cubic Y2O3 in Ia-3, interstitial H / DFT (r2SCAN) / QTAIM charge of the H atom with the defect in the +1 charge state 0.57 e / QTAIM charge of the H atom with the defect in the -1 charge state -0.68 e
aqueous cleavage of the Si-O bond of SiF2-O in the ring SiF2O(SiH2O)4 (a cluster model of SiO2) by F⁻, microsolvated by 3 extra waters, 1 mol/L etchant, associative route, not the most favorable path found / ωB97M-V/SMD//B3LYP-D4 (remark: this method missed its lab check) / overall free-energy barrier ΔG‡ (25 °C, largest climb from the reactants or any earlier minimum) 49.9 kJ mol⁻¹
a-Si2N2O (NH2: 1.7 nm⁻², OH: 3.4 nm⁻², NH: 3.4 nm⁻²), reaction O-H* + Hf(NEtMe)4 → O-Hf(NEtMe)3* + HNEtMe (Hf(NEtMe)4 = tetrakis(ethylmethylamido)hafnium), supercell area of 1.18 nm² / r2SCAN+rVV10 (remark: not checked against measurements; its edge-sharing tetrahedra may be unusually reactive; one patch of a glass that a learned potential made; the slab has a lower form) / adsorbed-product state energy with respect to the isolated reactants -2.35 eV / E(separated products) − E(separated reactants) -1.51 eV / reaction energy between isolated reactants and isolated products, surface annealed -1.69 eV / by-product desorption energy 0.84 eV
aqueous cleavage of the Ge-Si bond of Ge(OSiH3)(SiH3)2-SiH3 (a cluster model of SiGe under its native oxide) by HF, 3 more waters included explicitly, 1 mol dm⁻³ etchant, proceeds directly with no adduct / r2SCAN-D4/SMD//B3LYP-D4 (remark: this method missed its lab check; the change with temperature is unreliable; ωB97M-V's barriers for Ge and SiGe are far above those from measured etch rates) / decadic logarithm of the Eyring–Polanyi rate per bond in s⁻¹ at 80 °C with etchant at 1 mol dm⁻³ -10.8
dissociation of Ta(HN(CH3)2)(NH2)* into Ta(NH2)* and HN(CH3)2* on N-terminated ε-TaN(10-11) / RPBE//rev-vdW-DF2 (remark: this method puts whole depositions too far uphill) / energy change of the surface reaction, each species adsorbed on its own -0.04 eV
bare TiN(100), inhibitor layer of butylphosphonic acid (bound by BuPO3H2 → PC4H10O3* + ½ H2), 1.78 nm² cell / r2SCAN+rVV10 (remark: this method missed its lab check on layers' densities and losses; its electronic state is in doubt) / saturated surface coverage, with filling stopped when sites run out or the energy gain per further molecule is more than 2.0 eV below that of the first 5.6 molecules per nm²
bare Ru(0001), reaction CoCp(CO)2 → CoCp(CO)2* (between the inhibitors; CoCp(CO)2 = dicarbonyl(cyclopentadienyl)cobalt) at a full inhibitor layer of (dimethylamino)trimethylsilane (bound by SiMe3(NMe2) → SiC5H14N* + ½ H2; 1.9 per nm²), 1.57 nm² cell / rev-vdW-DF2//r2SCAN+rVV10 (remark: not checked against measurements; its electronic state is in doubt; other bonds change too; the inhibitors move aside, over an unknown barrier) / adsorbed-product state energy with respect to the isolated reactants -2.15 eV
Ir(111)-(2×2) with 0.25 ML of O in fcc sites, C atom (bonded to 3 H and N; one of 8 alike) of intact adsorbed Zr(NMe2)4, coverage 0.98 × 10¹⁴ cm⁻² / r2SCAN+rVV10 / shortest C–H bond 1.09 Å / longest C-H bond distance 1.10 Å / d(C–N) 1.48 Å / perpendicular height above the outermost heavy atom of the adsorbate-free substrate 1.7 Å